Crystal; System; Functional; Result
aqueous species TaF₇²⁻; capped trigonal prismatic, singlet; ωB97M-V/SMD//B3LYP-D4 with no outer waters; "lowest Wiberg bond order from Ta to F 0.56; highest Wiberg bond order from Ta to F 0.62"
[TaF₂(OH)₃(H₂O)] in aqueous solution; distorted octahedral, singlet; ωB97M-V/SMD//B3LYP-D4 with no outer waters; "lowest Wiberg bond order from Ta to F 0.62; highest Wiberg bond order from Ta to F 0.64; lowest Wiberg bond order from Ta to hydroxide 0.86; highest Wiberg bond order from Ta to hydroxide 1.04; Wiberg bond order from Ta to water 0.29"